Task: estimate the PBEsol ΔSCF on HSE06 geometries result for an As atom (bonded to 1 Al at 2.42 Å and 3 Ga at 2.45 to 2.49 Å; 4.1 Å from the defect's centre; 4.9 Å into the Al0.25Ga0.75As from the interface) at Ga on As's site (charge -2; 5.0 Å into the Al0.25Ga0.75As from the interface) in a stack of fully strained Al0.25Ga0.75As on (001) GaAs (remark: atoms' shifts narrowly missed their lab check; one small model of the interface; the alloy is an ordered stand-in).
Answer: As 3d binding energy shift with respect to the same atom without the defect -0.49 eV, As 3d initial-state shift referenced to the same atom without the defect -0.48 eV and final-state (screening) contribution to the As 3d binding energy shift relative to the same atom in the defect-free structure -0.01 eV